gaseous Ir(hfac)(NH2)2(CO), hfac: hexafluoroacetylacetonate by ωB97X-D3(BJ) -> dipole moment μ 2.61 D
amorphous indium zinc oxide with an atomic In:Zn ratio of 1:1, O atom (of a hydroxyl; neighbours In at 2.26 Å (which has 5 O), In at 2.27 Å (6 O), In at 2.37 Å (6 O); H at 0.978 Å; 0.98 Å from the defect) at interstitial H (charge +1; as a hydroxyl; nearest metals In at 2.6 Å, In at 2.7 Å, In at 2.7 Å, In at 2.8 Å and In at 2.9 Å) by r2SCAN with half a core hole (remark: such values missed their lab check; a learned potential made the glass) -> defect-induced shift of the same atom's O K-edge onset 2.43 eV, defect-induced shift of the same atom's O K-edge absorption centroid 1.41 eV
amorphous HfO2 with 6.7 OH per nm², band of the bend of OH bonded to two Hf (the 5th highest in wavenumber of 7 such; 2 modes per cell) at the reacting site after the step O-HfCl3* + H2O → O-HfCl2(OH)* + HCl (earlier: HfCl4 binds at O-H and loses Cl as HCl), 1.2 nm² cell by DFT (PBEsol) (remark: not checked against measurements; one small patch, and a learned potential made the glass; the product may have lower forms) -> infrared intensity per cell for polarization perpendicular to the surface 120 km/mol
2H-stacked MoTe2 (P63/mmc) in which vanadium substitutes for 4.17% of the molybdenum atoms (impurity density 5.4×10²⁰ cm⁻³), bulk layered crystal, periodic array of neutral dopants, at the undoped r2SCAN+rVV10 lattice, site symmetry -6m2 by r2SCAN+rVV10 (remark: not checked against measurements; the moment in the relaxation may come from a coarse k-mesh) -> magnetic moment per dopant atom 0.70 μB
SiH3N(CH3)2* → SiH2N(CH3)2* + H* on Co/Si-terminated CoSi(100) with 3.4 preadsorbed CH2CHCH2 per nm², 1.17 nm² cell by harmonic transition-state theory on RPBE//rev-vdW-DF2 (remark: an adsorbed state may be short-lived; it may split as it lands; the barrier may be too high, as the path starts above the reactants' lowest state; the layer rearranges into a higher form than its reference, and a lower one may exist; may be too fast, as any rise to the separated fragments isn't counted; the reactant is unbound in this method, so this means little) -> base-10 logarithm of the forward reaction rate constant in s⁻¹ at 200 °C 6.9, base-10 logarithm of the forward reaction rate constant in s⁻¹ at 300 °C 7.9, base-10 logarithm of the forward reaction rate constant in s⁻¹ at 400 °C 8.6
polar orthorhombic (Pca21) Hf0.5Zr0.5O2 with Ba on 6.25% of the cation sites and compensating vacancies on 3.12% of the O sites, (111) film at +2% biaxial strain, one quasi-random Hf15Zr15Ba2O62 cell, uniform polarization reversal with oxygen crossing the cation planes, through Pbcm by r2SCAN+rVV10 (remark: the polar phase is strongly distorted) -> transition-state cell volume normalized per cation site 34.44 Å³, calculated electronic band gap (at the transition state) 3.98 eV
Al8SbAs7 in F-43m, no. 216, As-site Cl, an ordered alloy, on the 24g site with 4 Al neighbours at a mean 2.47 Å, with the pure elements as reservoirs by r2SCAN with HSE06 band edges (remark: not checked against measurements) -> defect formation energy E^f for a mid-gap Fermi level 0.81 eV, thermodynamically stable charge state at E_F = E_VBM + E_g/2 2 e
silicon(IV) oxide, Si primary knock-on atom (PKA), α-quartz structure, bonded to 4 O, 180-atom cell at 0 K, kicked about 3° off [10-10], 50° from pointing at a bonded neighbour, on a line that passes 1.0 Å from the O atom 4.0 Å ahead, one trajectory after a recoil of 35.7 eV by r2SCAN meta-GGA (remark: not checked against measurements) -> max. PE over trajectory frames (perfect lattice taken as zero) 26.92 eV